DFT results

- Cd2HgZn2Te5 in R3m, R3m order with 20% unlike pairs: r2SCAN meta-GGA a-axis length 4.512 angstrom, lattice parameter c 55.47 angstrom, density 6.082 g/cm3, ⟨d_NN⟩ 2.735 angstrom
- Y5HfN6 in C2/m, #12, at 10 GPa: r2SCAN meta-GGA a-axis length 5.811 angstrom, cell parameter along the b axis 10.06 angstrom, lattice parameter c 5.806 angstrom, density 7.339 g/cm3, ⟨d_NN⟩ 2.310 angstrom, minimum first-shell distance around N 2.266 angstrom
- Ti3Se in Cmcm: r2SCAN meta-GGA a-axis length 3.410 angstrom, cell parameter along the b axis 9.534 angstrom, lattice parameter c 8.014 angstrom, density 5.674 g/cm3, ⟨d_NN⟩ 2.589 angstrom
- CuAuSn8 in C222, #21: r2SCAN meta-GGA a-axis length 6.409 angstrom, cell parameter along the b axis 12.00 angstrom, lattice parameter c 6.435 angstrom, density 8.124 g/cm3, ⟨d_NN⟩ 2.796 angstrom